DFT results

When the (11-20) surface of wurtzite CdSe [P63mc] (6.4 Å film) is calculated with PBEsol, the mean nearest-neighbour distance is 2.589 Å, the distance between the top and bottom atomic planes of the slab is 4.633 Å and the shortest interatomic contact is 2.565 Å.